gaseous Ga(OSiH3), name: (siloxo)gallium | r2SCAN-D4//ωB97X-D3(BJ) (remark: not checked against measurements; more diffuse functions might bind the anion more; the ion is at best metastable) | adiabatic electron affinity: 0.14 eV | anion vertical detachment energy: 0.33 eV
gaseous iBu, name: isobutyl radical | PBE0-D3(BJ)//ωB97X-D3(BJ) (remark: this method's mean absolute error is over its lab check's limit) | adiabatic electron affinity: -0.07 eV
gaseous ZnMe(SiH3), name: methyl(silyl)zinc | CCSD(T)//ωB97X-D3(BJ) (remark: not checked against measurements; the ion is at best metastable) | adiabatic electron affinity: -0.09 eV | anion vertical detachment energy: 0.57 eV
gaseous Hf(vinyl)(OMe)2, name: dimethoxo(vinyl)hafnium | ωB97M-V//ωB97X-D3(BJ) (remark: not checked against measurements) | adiabatic electron affinity: 0.26 eV
gaseous CF3CFCCF3 | ωB97M-V//ωB97X-D3(BJ) (remark: not checked against measurements) | adiabatic electron affinity: 3.36 eV
gaseous BMe(NEtMe), name: (ethylmethylamido)(methyl)boron | ωB97M-V//ωB97X-D3(BJ) (remark: not checked against measurements; more diffuse functions might bind the anion more; the ion is at best metastable) | adiabatic electron affinity: -0.06 eV | anion vertical detachment energy: 0.16 eV
gaseous Co(N2), name: (dinitrogen)cobalt | ωB97M-V//ωB97X-D3(BJ) (remark: not checked against measurements; a ground state's spin is unsure; spin-contaminated) | adiabatic electron affinity: 0.56 eV
gaseous SiF(OMe), name: fluoro(methoxo)silicon | PBE0-D3(BJ)//ωB97X-D3(BJ) (remark: not checked against measurements; the ion is at best metastable) | adiabatic electron affinity: 0.12 eV | anion vertical detachment energy: 0.48 eV
gaseous GeMe(OMe)3, name: trimethoxy(methyl)germane | PBE0-D3(BJ)//ωB97X-D3(BJ) (remark: not checked against measurements; the ion is at best metastable) | adiabatic electron affinity: -0.34 eV | anion vertical detachment energy: 1.71 eV
gaseous GeMe(NH2), name: amido(methyl)germanium | B2GP-PLYP-D3(BJ)//ωB97X-D3(BJ) (remark: not checked against measurements; more diffuse functions might bind the anion more; the ion is at best metastable) | adiabatic electron affinity: -0.08 eV | anion vertical detachment energy: 0.19 eV
gaseous Ni(CO)3(CNMe), name: tricarbonyl(methyl isocyanide)nickel | B2GP-PLYP-D3(BJ)//ωB97X-D3(BJ) (remark: not checked against measurements; the double hybrid and the other functionals disagree; spin-contaminated; the ion is at best metastable; a dipole-bound anion wouldn't show in this basis) | adiabatic electron affinity: -1.05 eV
gaseous W(CO)5(PH3), name: pentacarbonyl(phosphine)tungsten | B2GP-PLYP-D3(BJ)//ωB97X-D3(BJ) (remark: not checked against measurements; the ion is at best metastable) | adiabatic electron affinity: 0.54 eV | anion vertical detachment energy: 0.58 eV
gaseous CH3NCCH3 | ωB97M-V//ωB97X-D3(BJ) (remark: not checked against measurements) | adiabatic electron affinity: 0.61 eV
gaseous GaH2(SMe2), name: (dimethyl sulfide)dihydridogallium | ωB97M-V//ωB97X-D3(BJ) (remark: not checked against measurements) | adiabatic electron affinity (the anion is in loosely held pieces): 0.87 eV
gaseous Mn(CO)2, name: dicarbonylmanganese | ωB97M-V//ωB97X-D3(BJ) (remark: not checked against measurements; a ground state's spin is unsure; spin-contaminated) | adiabatic electron affinity: 0.71 eV | anion vertical detachment energy: 0.85 eV
gaseous CF3CFCF2CF3 | ωB97M-V//ωB97X-D3(BJ) (remark: not checked against measurements) | adiabatic electron affinity: 2.68 eV
gaseous GaMe(OH2), name: aqua(methyl)gallium | CCSD(T)//ωB97X-D3(BJ) (remark: not checked against measurements; more diffuse functions might bind the anion more; the ion is at best metastable; a dipole-bound anion wouldn't show in this basis) | adiabatic electron affinity (the anion is in loosely held pieces): 0.05 eV
gaseous Ti(CH2SiMe3)Cl2, name: dichloro(trimethylsilylmethyl)titanium | ωB97M-V//ωB97X-D3(BJ) (remark: not checked against measurements) | adiabatic electron affinity: 1.77 eV
gaseous HBr, name: hydrogen bromide | PBE0-D3(BJ)//ωB97X-D3(BJ) (remark: not checked against measurements; the ion is at best metastable) | adiabatic electron affinity (the anion is in loosely held pieces): -0.12 eV | anion vertical detachment energy (the anion is in loosely held pieces): 2.44 eV
gaseous SiMe3I, name: iodotrimethylsilane | PBE0-D3(BJ)//ωB97X-D3(BJ) (remark: not checked against measurements; the ion is at best metastable; a dipole-bound anion wouldn't show in this basis) | adiabatic electron affinity (the anion is in loosely held pieces): -0.12 eV
gaseous GaMe3(OMe2), name: (dimethyl ether)trimethylgallium | r2SCAN-D4//ωB97X-D3(BJ) (remark: not checked against measurements; the ion is at best metastable; a dipole-bound anion wouldn't show in this basis) | adiabatic electron affinity (the anion is in loosely held pieces): -0.40 eV
gaseous IrCp(CO)(PMe3), name: carbonyl(cyclopentadienyl)(trimethylphosphine)iridium | B2GP-PLYP-D3(BJ)//ωB97X-D3(BJ) (remark: not checked against measurements; the ion is at best metastable; a dipole-bound anion wouldn't show in this basis) | adiabatic electron affinity: -0.36 eV
gaseous Ni(OMe), name: methoxonickel | ωB97M-V//ωB97X-D3(BJ) (remark: not checked against measurements; a ground state's spin is unsure; an electronic state is unsure) | adiabatic electron affinity: 1.14 eV
gaseous C2F5I, name: pentafluoroiodoethane | r2SCAN-D4//ωB97X-D3(BJ) (remark: not checked against measurements) | adiabatic electron affinity: 1.58 eV | anion vertical detachment energy: 2.79 eV
gaseous (CH3)3SiOSi(CH3)2OSi(CH2)(CH3)2 | ωB97M-V//ωB97X-D3(BJ) (remark: not checked against measurements) | adiabatic electron affinity: 1.40 eV
gaseous SiF3(OMe), name: trifluoro(methoxy)silane | r2SCAN-D4//ωB97X-D3(BJ) (remark: not checked against measurements; the ion is at best metastable) | adiabatic electron affinity: -0.56 eV | anion vertical detachment energy: 1.80 eV
gaseous BH(NHMe), name: hydrido(methylamido)boron | ωB97M-V//ωB97X-D3(BJ) (remark: not checked against measurements) | adiabatic electron affinity: 0.00 eV
gaseous Ir(thd), name: (2,2,6,6-tetramethyl-3,5-heptanedionato)iridium | ωB97M-V//ωB97X-D3(BJ) (remark: not checked against measurements; a ground state's spin is unsure) | adiabatic electron affinity: 0.62 eV
gaseous CF3O, name: trifluoromethoxy radical | B2GP-PLYP-D3(BJ)//ωB97X-D3(BJ) | adiabatic electron affinity: 4.50 eV
gaseous OSiMe3, name: trimethylsiloxyl radical | r2SCAN-D4//ωB97X-D3(BJ) (remark: this method's mean absolute error is over its lab check's limit) | adiabatic electron affinity: 2.77 eV
gaseous SF4Cl, name: chlorotetrafluorosulfur | r2SCAN-D4//ωB97X-D3(BJ) (remark: this method's mean absolute error is over its lab check's limit) | adiabatic electron affinity: 4.19 eV
gaseous NbEtF3, name: ethyltrifluoroniobium | ωB97M-V//ωB97X-D3(BJ) (remark: not checked against measurements; a ground state's spin is unsure) | adiabatic electron affinity: 1.04 eV